Computed values

Q: What does DFT-PBEsol give for an As substitutional on O in a sheet of magnesium titanium trioxide (MgTiO₃) (1 in 18)?
A: The lattice constant a is 5.165 Å, the height between the outermost atoms is 3.929 Å, the mean distance from the doped site to its 3 nearest neighbours is 2.725 Å and the change in area per atom is 0.811 %.

Task: estimate the revPBE result for orthorhombic NbW₃S₈ [Pmm2].
Answer: density of states within about 0.4 eV of the Fermi level 0.226 states/eV per atom

Q: What does DFT (LDA) give for the CsCl-type TaW (110) surface (9.2 Å film)?
A: The density of states within about 0.2 eV of the Fermi level is 0.844 states/eV per atom.

Q: What does PET-OMat-S (machine-learned potential) give for the (112̄0) facet of hexagonal titanium(III) phosphide (TiP) [P6₃/mmc] (8.6 Å film)?
A: The surface energy is 1.61 J/m².